## rhombohedral SrBi₂Te₄ (R3̄m)
rev-vdW-DF2 results
energy of formation: -0.63 eV per atom

## tetragonal Ti₂ON (P4/mmm)
DFT-r2SCAN results
energy of formation: -2.23 eV per atom

## tetragonal LaFeRhSi₂ (P4/nmm)
DFT-r2SCAN results
energy of formation: -0.81 eV per atom

## AgGe2Te3 (Immm)
r²SCAN+rVV10 results
energy of formation: -0.04 eV per atom

## TbPdSb2 (P4/nmm)
DFT-r2SCAN results
energy of formation: -0.89 eV per atom

## monoclinic Sr₃Al₂P₄ (C2/c)
DFT-r2SCAN results
energy of formation: -1.19 eV per atom

## rhombohedral Ba₂BiIrO₆ (R3̄)
DFT-r2SCAN results
energy of formation: -1.91 eV per atom

## ZnCrF6 (R-3)
r²SCAN+U results
energy of formation: -2.64 eV per atom